First-principles data

Within PBEsol, RhAl [Pm-3m] (under uniaxial tension along [100], all other stress components relaxed) (remark: the same calculation in r2SCAN missed its lab check; in r2SCAN an instability sets in before the peak) is found to have an ideal tensile strength σ_ideal at the first Cauchy stress maximum of 43.9 GPa.